DFT results

rev-vdW-DF2//r2SCAN+rVV10 gives the reaction [CH3S]* + MoO2Cl2 → Cl* + [CH3S]MoO2Cl at a full inhibitor layer of methanethiol (bound by MeSH + OH* → CH3S* + H2O; 4.5 per nm²) on a-Al2O3 with an OH site density of 7.2 sites/nm² (surface cell area 1.11 nm²) (remark: not checked against measurements; an unconfirmed saddle; one patch of a glass that a learned potential made; the slab has a lower form) an E_TS relative to the separated reactants of -0.26 eV and an E_a from the adsorbed state of 0.72 eV.
rev-vdW-DF2//r2SCAN+rVV10 predicts that the reaction HfCp(NMe2)3 → Hf(C5H5)(NMe2)2* + NMe2* (HfCp(NMe2)3 = (cyclopentadienyl)tris(dimethylamido)hafnium) at a full inhibitor layer of pyrrole (bound by pyrrole → C4H4N* + ½ H2; 4.7 per nm²) on bare W(110) (1.48 nm² cell) (remark: not checked against measurements; a structure isn't fully relaxed; from a constrained structure, not a true saddle) has an E_TS relative to the separated reactants of 4.49 eV, an E_a from the adsorbed state of 5.42 eV and an E_TS(inhibited) − E_TS(uninhibited), each at its best site of 6.87 eV.
rev-vdW-DF2//r2SCAN+rVV10 predicts that the reaction O-H* + WCl5 → O-WCl4* + HCl at a full inhibitor layer of acetic acid (bound by AcOH + OH* → C2H3O2* + H2O; 3.4 per nm²), less one molecule per cell, on a-SiO2 with an OH site density of 4.1 sites/nm² (surface cell area 1.45 nm²) (remark: not checked against measurements; an unconfirmed saddle; one patch of a glass that a learned potential made; the slab has a lower form) has an E_TS relative to the separated reactants of 0.20 eV, an E_a from the adsorbed state of 1.28 eV and an E_TS(inhibited) − E_TS(uninhibited), each at its best site of 0.56 eV.
r2SCAN+rVV10 gives the reaction [C4H9S]* + HfCl4 → Cl* + [C4H9S]HfCl3 at a full inhibitor layer of butanethiol (bound by BuSH → C4H9S* + ½ H2; 5.6 per nm²) on clean TiN (100) facet (surface cell area 1.78 nm²) (remark: not checked against measurements; from a constrained structure, not a true saddle; the reference layer relaxed to a lower form; the top may be a constrained point on the way into the layer) an E_TS relative to the separated reactants of 2.29 eV.
optB88-vdW//r2SCAN+rVV10 predicts that the reaction [C4H9O3P]H* + MoO2Cl2 → [C4H9O3P]MoO2Cl* + HCl at a full inhibitor layer of butylphosphonic acid (bound by BuPO3H2 + OH* → PC4H10O3* + H2O; 3.4 per nm²) on amorphous TiO2 with 4.1 OH per nm² (1.46 nm² cell) (remark: not checked against measurements; from a constrained structure, not a true saddle; one patch of a glass that a learned potential made; the products lie above the transition state) has an E_TS relative to the separated reactants of -0.39 eV.
optB88-vdW//r2SCAN+rVV10 gives the reaction RuO4 → RuO3* + O* at a full inhibitor layer of 2,2,6,6-tetramethyl-3,5-heptanedione (enol) (bound by Hthd → C11H19O2* + ½ H2; 1.3 per nm²) on bare Cu(111) (1.48 nm² cell) (remark: not checked against measurements; from a constrained structure, not a true saddle; the inhibitors move aside, over an unknown barrier) an E_TS relative to the separated reactants of -2.66 eV, an E_a from the adsorbed state of 0.56 eV and an E_TS(inhibited) − E_TS(uninhibited), each at its best site of -0.76 eV.
rev-vdW-DF2//r2SCAN+rVV10 gives the reaction MoO2Cl2 → MoOCl2* + O* at a full inhibitor layer of 3-hexyne (bound by hexyne → C6H9* + ½ H2; 3.2 per nm²) on bare Ru(0001) surface (surface cell area 1.57 nm²) (remark: not checked against measurements; from a constrained structure, not a true saddle; the inhibitors move aside, over an unknown barrier; the top may be a constrained point on the way into the layer) an E_TS relative to the separated reactants of 0.63 eV and an E_TS(inhibited) − E_TS(uninhibited), each at its best site of 3.15 eV.
PBE0-D3(BJ) on r2SCAN+rVV10 geometries predicts that the reaction Si-O + HBr → Si-Br + H-O of one molecule with one Si-O bond in phosphosilicate glass with one P to eight Si (modelled as Si32P4O74) (mean over 3 typical bonds) (remark: barely checked against measurements; the glass is a bond-switching model; probably about 0.2 eV too low, to judge by coupled cluster on molecules; at some sites the attacked bond doesn't fully break) has a transition state energy E_TS (referenced to the free gas and pristine glass) of 1.87 eV and a barrier to reaction from the molecule's energetically most favourable state beside the bond of 1.75 eV.
rev-vdW-DF2 on r2SCAN+rVV10 geometries predicts that the reaction Si-CH3 + HF → Si-F + CH4 of one molecule with one Si-CH3 bond in Si40C44H60 model of a-SiC:H at 42 at% H (site-averaged over 3 representative bonds) (remark: barely checked against measurements; the glass is a bond-switching model; probably about 0.2 eV too low, to judge by coupled cluster on molecules) has a transition state energy E_TS (referenced to the free gas and pristine glass) of 1.55 eV and a barrier to reaction from the molecule's energetically most favourable state beside the bond of 1.53 eV.
r2SCAN on r2SCAN+rVV10 geometries predicts that the reaction Si-N + HBr → Si-Br + H-N of one molecule with one Si-N bond in non-crystalline Si2N2O (cleavage of one typical 1.75 Å bond between the attacked Si (bonded to 2 O, 2 N) and N (bonded to 3 Si, at 131° and 132° to the cleaved bond)) (remark: barely checked against measurements; a learned potential made the glass; probably about 0.2 eV too low, to judge by coupled cluster on molecules) has a transition state energy E_TS (referenced to the free gas and pristine glass) of 3.40 eV and a barrier to reaction from the molecule's energetically most favourable state beside the bond of 1.51 eV.
optB88-vdW//r2SCAN+rVV10 predicts that the reaction Hf(NMe2)4 → Hf(NMe2)3* + NMe2* (Hf(NMe2)4 = tetrakis(dimethylamido)hafnium) on bare a-HfO2 (surface cell area 1.19 nm²) (remark: r2SCAN+rVV10 missed its lab check on barriers; one patch of a glass that a learned potential made; other bonds change too) has an E_TS relative to the separated reactants of -3.34 eV.
r2SCAN on r2SCAN+rVV10 geometries predicts that the reaction P=O + HF → P(F)-OH of one molecule with one P=O bond in borophosphosilicate glass with a 3:2:14 molar ratio of boron to phosphorus to silicon (model composition Si28B6P4O75) (at one typical double bond, 1.45 Å long, between O bonded to 1 P in all and the attacked P, whose O ligands lie at 1.45, 1.54, 1.57 and 1.60 Å) (remark: barely checked against measurements; the glass is a bond-switching model; other bonds change too; probably about 0.2 eV too low, to judge by coupled cluster on molecules; the highest of 2 saddles) has a transition state energy E_TS (referenced to the free gas and pristine glass) of 0.43 eV and a barrier to reaction from the molecule's energetically most favourable state beside the bond of 0.57 eV.